Task: estimate the r2SCAN+SOC result for Rb2SnTe2Se (space group P-1).
Answer: spin-orbit-induced spin splitting in the valence band 0.00 meV, k-linear spin-splitting coefficient of the valence band 0.00 eV Å, spin-orbit-induced spin splitting in the conduction band 0.00 meV and spin-splitting strength α in the conduction band 0.00 eV Å

Q: What does r2SCAN+SOC give for triclinic silver dimolybdate?
A: The spin-orbit-induced spin splitting in the valence band is 0.00 meV, the k-linear spin-splitting coefficient of the valence band is 0.00 eV Å, the spin-orbit-induced spin splitting in the conduction band is 0.00 meV and the spin-splitting strength α in the conduction band is 0.00 eV Å.

Task: estimate the r2SCAN+SOC result for Cs3NaAg2Bi2 (space group Pm, #6).
Answer: spin-orbit-induced spin splitting in the valence band 150 meV, k-linear spin-splitting coefficient of the valence band 1.3 eV Å, spin-orbit-induced spin splitting in the conduction band 35 meV and spin-splitting strength α in the conduction band 0.84 eV Å

Q: What does r2SCAN+SOC give for RbKPdS2 (space group Imm2, #44)?
A: The spin-orbit-induced spin splitting in the valence band is 14 meV and the spin-orbit-induced spin splitting in the conduction band is 4 meV.

Task: estimate the r2SCAN+SOC result for C9H24Cl2N2O (space group P-1, #2).
Answer: spin-orbit-induced spin splitting in the valence band 0.00 meV, k-linear spin-splitting coefficient of the valence band 0.00 eV Å, spin-orbit-induced spin splitting in the conduction band 0.00 meV and spin-splitting strength α in the conduction band 0.00 eV Å

Task: estimate the r2SCAN+SOC result for C2H10N2O8P2Zn2 (space group C2/c).
Answer: spin-orbit-induced spin splitting in the valence band 0.00 meV, k-linear spin-splitting coefficient of the valence band 0.00 eV Å, spin-orbit-induced spin splitting in the conduction band 0.00 meV and spin-splitting strength α in the conduction band 0.00 eV Å

Task: estimate the r2SCAN+SOC result for AgBi2Se3F (space group P21/m, #11).
Answer: spin-orbit-induced spin splitting in the valence band 0.00 meV, k-linear spin-splitting coefficient of the valence band 0.00 eV Å, spin-orbit-induced spin splitting in the conduction band 0.00 meV and spin-splitting strength α in the conduction band 0.00 eV Å

Q: What does r2SCAN+SOC give for Ba3SrNb2O9 (space group P63/m, #176)?
A: The spin-orbit-induced spin splitting in the valence band is 0.00 meV, the k-linear spin-splitting coefficient of the valence band is 0.00 eV Å, the spin-orbit-induced spin splitting in the conduction band is 0.00 meV and the spin-splitting strength α in the conduction band is 0.00 eV Å.